Computed values

With r²SCAN, at 300 K with vibrations, we obtain for CaDyScSe4 (Pnma) a volume at 300 K with vibrations by r2SCAN of 25.68 Å³ per atom.

With r²SCAN with independent particles and HSE06's gap, we obtain for CaHf(BO3)2 (R-3) a Abbe number of 60.7, a spread of the onset of absorption between polarisations of 0.15 eV, an electronic permittivity by independent particles of 3.07, a limiting solar efficiency of a film 500 nm thick of 0.0 % and an absorption coefficient at 589 nm of 0.00 per μm.